Simulation summary

formula & case & functional & result \\
\hline
AlH2I adsorbed on Al/Cu-terminated η2-CuAl(001) (axes b < c < a) & - & rev-vdW-DF2 & d$_{min}$(Al–Cu), adsorbate Al to surface Cu 2.58 angstrom; shortest Al_ads–Al_surf distance 2.70 angstrom; d$_{min}$(H–Al), adsorbate H to surface Al 1.72 angstrom; longest Al-H bond length in the adsorbate 1.76 angstrom; aluminum–iodine bond length in the adsorbate 2.52 angstrom \\
DMAI/Cu(100) (clean surface) & molecularly adsorbed at 0.99 per nm² & rev-vdW-DF2 & d$_{min}$(Al_ads-Cu_surf) 2.63 angstrom \\
Al(N(CH3)2)3I adsorbed on Al/Cu-terminated θ-CuAl2(101) & - & rev-vdW-DF2 & d$_{min}$(Al–Cu), adsorbate Al to surface Cu 2.60 angstrom; shortest Al_ads–Al_surf distance 2.99 angstrom; d$_{min}$(N–Al), adsorbate N to surface Al 1.97 angstrom; longest Al-N bond length in the adsorbate 2.13 angstrom; longest C-N bond length in the adsorbate 1.50 angstrom; aluminum–iodine bond length in the adsorbate 2.69 angstrom \\